According to HSE06, Fe on Ga's site next to P on N's site in wurtzite GaN (space group P63mc) (charge -1, spin 2, about Cs symmetry, nucleus: Fe with 3 N at 1.99 to 2.07 Å and 1 P at 2.25 Å, part of the defect and with the most spin) (remark: transition-metal guests' couplings missed their lab check; the orbital term is left out, and may be large) has a ⁵⁷Fe hyperfine coupling constant A_1 (principal values A_1, A_2, A_3 in order of increasing magnitude) of -1.06 MHz, a ⁵⁷Fe principal HFCC (middle of the three by magnitude) of -16.6 MHz, a ⁵⁷Fe HFC tensor eigenvalue of greatest magnitude of -18.8 MHz and a core polarisation contribution to the ⁵⁷Fe Fermi contact coupling of -28.5 MHz.